Computed values

Compound & Symmetry & Case & Theory & Remark & Result \\
\hline
Cd$_{3}$ZnTe$_{2}$Se$_{2}$ & Amm2 & ε_[001] = -3.6%, uniaxial & r²SCAN & - & lattice parameter along the a axis 4.460 angstrom; b-axis length 8.995 angstrom; unit-cell edge length c 12.00 angstrom; mass per unit volume 5.628 g cm⁻³; mean distance to the closest neighbouring atom 2.627 angstrom; shortest Cd nearest-neighbour distance 2.643 angstrom \\
NiV$_{2}$O$_{6}$ & - & freestanding sheet, +1.5% in-plane biaxial strain & GGA-PBEsol & doubtful & electron effective mass m* 3.17 m₀ \\